Simulation summary

[r2SCAN+rVV10] Si0.5Ge0.5(100)-(2×1), with one H on each dimer atom, band of the Ge-H stretch of GeH bonded to Ge and two Si (one mode per cell) at the reacting site after the step Si-H* + Hf(NMe2)4 → Si-Hf(NMe2)3* + HNMe2, 1.2 nm² cell (remark: not checked against measurements; this method's intensities are noisy on Si and Ge, and weak ones by twofold or more; one random arrangement of the alloy; the product may have lower forms): infrared intensity per cell for polarization perpendicular to the surface = 20 km/mol
[r2SCAN+rVV10] GaN(0001), with OH on three in four of the top Ga atoms and H2O on the rest, band of the bend of OH bonded to Ga (mixed with the wag of OH2 bonded to Ga; the higher in wavenumber of 2 such; 7 modes per cell), 1.0 nm² cell (remark: not checked against measurements; the slab has an unscreened polarization field): infrared intensity per cell for polarization perpendicular to the surface = 77 km/mol
[r2SCAN+rVV10] β-Si₃N₄(0001) surface terminated with 6.0 NH₂ and 6.0 NH per nm², band of the antisymmetric Si-N stretch of NH bonded to two Si (one mode per cell) at the reacting site after the step N-H* + SiMe3Cl → N-SiMe3* + HCl, 1.5 nm² cell (remark: not checked against measurements; the product may have lower forms): infrared intensity per cell for polarization perpendicular to the surface = 120 km/mol
[DFT (PBEsol)] dried amorphous SiO₂ surface exposing strained silicon atoms and bearing 1.4 free OH groups per square nanometer, band of the Si-O stretch of O bonded to Hf and Si (mixed with the Hf-O stretch of O bonded to Hf and Si; one mode per cell) at the reacting site after the step O-H* + HfCl4 → O-HfCl3* + HCl, 1.5 nm² cell (remark: not checked against measurements; one small patch, and a learned potential made the glass; the product may have lower forms; rough, from few k-points): sum of the two in-plane components of the infrared intensity per cell = 800 km/mol
[r2SCAN+rVV10] Si(110) surface with all other sites capped by H, band of the bend of SiH bonded to three Si (2 modes per cell) at the reacting site after the step SiH2CH3* → SiH* + CH4(g) (at two bonded surface atoms (Si-SiH2CH3 and Si-H)), 1.3 nm² cell (remark: not checked against measurements; this method's intensities are noisy on Si and Ge, and weak ones by twofold or more; the product may have lower forms): infrared intensity per cell for polarization perpendicular to the surface = 2.8 km/mol
[rev-vdW-DF2] (-111) facet of monoclinic HfO₂ hydroxylated to 2.3 terminal and 2.3 bridging OH sites per nm², band of the torsion of OH bonded to Hf (one mode per cell) at the reacting site before the step O-H* + HfBr4 → O-HfBr3* + HBr, 1.3 nm² cell (remark: not checked against measurements): infrared intensity per cell for polarization perpendicular to the surface = 16 km/mol
[r2SCAN+rVV10] Mo(110) with no preadsorbed species, band of the S-C stretch of CH2 bonded to C and S (mixed with the skeletal bend at Mo bonded to 10 Mo and S; one mode per cell) at the reacting site after the step EtSH → SEt* + H* (EtSH dissociates at a bond to H), 1.1 nm² cell (remark: not checked against measurements; the product may have lower forms): infrared intensity per cell for polarization perpendicular to the surface = 0.1 km/mol
[DFT (PBEsol)] Ge(110) surface with all other sites capped by H, band of the Ge-H stretch of GeH bonded to three Ge (3 modes per cell) at the reacting site after the step H2S(g) → SH* + H* (at two bonded surface atoms (bare Ge and bare Ge)), 1.4 nm² cell (remark: not checked against measurements; the product may have lower forms): infrared intensity per cell for polarization perpendicular to the surface = 28 km/mol
[DFT (PBEsol)] NH₂/H-terminated AlN(10-10) (one NH₂ on each surface Al, one H on each surface N), band of the Al-N stretch of NH2 bonded to Al (mixed with the motion of the slab's own bonds; 2 modes per cell) at the reacting site before the step N-H* + Hf(NEtMe)4 → N-Hf(NEtMe)3* + HNEtMe, 0.9 nm² cell (remark: not checked against measurements): infrared intensity per cell for polarization perpendicular to the surface = 1.2 km/mol